Computed values

Calculations on Mn2LuBaO6 in P4/mmm with MACE-MPA-0 (machine-learned potential) yield a lowest zone-center optical phonon frequency (negative if imaginary) of -156.7 cm⁻¹.